Simulation summary

Crystal & Space group & System & Theory & Remark & Result \\
\hline
ScAuAl & No. 190 & r2SCAN structure & r2SCAN + Boltzmann transport with a constant mean free path & this method missed its lab check; so anisotropic that a polycrystal's value can lie far from the mean & Hall carrier concentration n_H at 295 K (from the magnitude of the mean R_H) 0.525 ×10²² cm⁻³; Hall-effect mobility at 295 K per nm of carrier mean free path 4.46 cm²/Vs \\
H-terminated Si(110) & - & reaction Si3H8(g) + H* → SiH3* + Si2H6(g) (exchange with a surface group; the molecule's Si atom gives one of its own H atoms to the leaving group, and takes the surface's) at a surface Si atom, 1.25 nm² cell & ωB97M-V//r2SCAN+rVV10 with a CCSD(T) cluster correction & not checked against measurements & surface reaction barrier from the adsorbed reactant, E_act 1.89 eV; TS energy vs. separated reactants 1.46 eV; reverse activation barrier measured from the adsorbed final state 1.92 eV; E_a,overall incl. desorption (largest energy increase from any state to a later one) 1.94 eV \\
gaseous Hf(MeCp)(NMe2)2⁺ & - & singlet, cation of: bis(dimethylamido)(methylcyclopentadienyl)hafnium & ωB97X-D3(BJ) & - & zero-point energy E_ZP 7.581 eV \\
CH3CN adsorbed on Co(0001) & - & - & detailed balance with unit sticking on r2SCAN+rVV10//rev-vdW-DF2 & the same calculation in rev-vdW-DF2 missed its lab check on binding energies & log10 of the desorption rate constant in s⁻¹ at 200 °C -3.4; log10 of the desorption rate constant in s⁻¹ at 300 °C 0.1; log10 of the desorption rate constant in s⁻¹ at 400 °C 2.5 \\
Ge-Si bond breaking by HF(aq) in SiGe modeled as a Ge(OH)3-SiH3 cluster & - & 3 further explicit waters, etchant at 1 mol/L, associative path & ωB97M-V/SMD//B3LYP-D4 & this method missed its lab check; ωB97M-V's barriers for Ge and SiGe are far above those from measured etch rates & ΔG‡ at 25 °C (maximum rise in G from the reactants or any prior minimum) 170.5 kJ/mol; log10 of the pseudo-first-order Eyring rate constant per bond in s⁻¹ at 25 °C and 1 mol/L etchant -17.1; dilute-limit log k at 25 °C (k = second-order Eyring rate constant per bond in M⁻¹ s⁻¹) -17.1 \\
a 5-atom Fe cluster on bare TiN(100) & - & lowest flat-lying form & r2SCAN+rVV10 & - & closest Fe···Fe contact within the cluster 2.38 Å; shortest distance to a surface N atom 1.87 Å; Bader charge transfer from the cluster to the support (positive when the cluster loses electrons) 0.30 e; m_s of the cluster (Hirshfeld, net) 15.9 μ_B; cluster–support adhesion energy, E_adh (gas-phase cluster fixed in the adsorbed geometry as reference, positive for binding) 8.82 eV \\
interstitial O in amorphous In-Ga-Zn oxide (In:Ga:Zn = 2:3:1) & - & at a site where it rests at charge 0 as a peroxide ion, with O bonded to Ga at 1.94 Å, In at 2.25 Å, Ga at 2.29 Å, and O bonded to In at 2.21 Å, In at 2.35 Å & HISS & a learned potential made the glass; not checked against measurements, and a related check on crystals missed; a single hole may be bound too weakly; one site in one model; a lower form of another sort isn't counted & correlation energy U including structural relaxation -1.19 eV \\
amorphous indium gallium zinc oxide with an atomic ratio of In:Ga:Zn = 1:1:4 & - & O atom (neighbours Ga at 1.82 Å (which has 4 O), Zn at 1.96 Å (3 O), In at 2.15 Å (5 O); 2.82 Å from the defect) at interstitial H (charge 0; as H on metal; nearest metals Zn at 1.7 Å, Zn at 1.7 Å, Zn at 3.3 Å, Ga at 3.4 Å and In at 3.5 Å) & LAK on r2SCAN geometries & a learned potential made the glass; the structure isn't a minimum in HSE06; this form is never the stable one in HSE06 & s-projected atomic spin population (PAW sphere) 0.001 electrons; p-orbital spin population in the atom's PAW sphere 0.053 electrons \\
uncovered (111) face of rhodium & - & O atom (bonded to Ru, and to 3 Rh of the surface) of intact adsorbed RuO4, coverage 1.01 per nm² & r2SCAN on r2SCAN+rVV10 geometries & partly dissociated, with a bond stretched by over 18%; at best metastable, as a reacted form is lower & ground-state Bader charge of O -0.83 e; Bader charge on core-ionised O, counting the hole's positive charge -0.67 e; screening electrons gained by the adsorbate with the core hole (Bader count, which overstates charge transfer) 0.88 \\
clean (111) facet of Cu & - & reaction RuCp2 → C10H9Ru* + H* (by C-H scission; RuCp2 = bis(cyclopentadienyl)ruthenium) at a full inhibitor layer of butanethiol (bound by BuSH → C4H9S* + ½ H2; 6.1 per nm²), 1.48 nm² cell & rev-vdW-DF2//r2SCAN+rVV10 & not checked against measurements; a surface atom is drawn up, over an unknown barrier; from a constrained structure, not a true saddle & apparent activation energy relative to the separated reactants 4.18 eV; E_TS − E_IS, with the adsorbed state as initial state (IS) 4.53 eV; transition-state destabilization by the inhibitor (positive if raised), inhibited minus uninhibited surface at their respective best sites 3.71 eV \\
β-Si3N4(0001) with 6.0 NH2 and 6.0 NH per nm² & - & band of the bend of NH bonded to Mo and N (mixed with the rock of NH2 bonded to N; the higher in wavenumber of 2 such; one mode per cell) at the reacting site after the step N-MoF5* + N2H4 → N-MoF4(NHNH2)* + HF (earlier: MoF6 binds at N-H and loses F as HF; one surface proton had also moved), 1.5 nm² cell & PBEsol & not checked against measurements; the product may have lower forms & IR intensity per cell with the field normal to the surface 0.6 km/mol \\
amorphous indium gallium zinc oxide with an atomic ratio of In:Ga:Zn = 4:1:1 & - & O atom (bonded to 2 In and 1 Ga; 3.83 Å from the defect) at interstitial H (charge -1; as H on metal; nearest metals In at 1.9 Å, In at 2.0 Å, Ga at 2.8 Å, In at 3.0 Å and In at 3.1 Å) & LAK on r2SCAN geometries & such values missed their lab check; a learned potential made the glass; usually not the lowest form at this charge & nuclear quadrupole coupling constant C_Q of ¹⁷O 4.95 MHz \\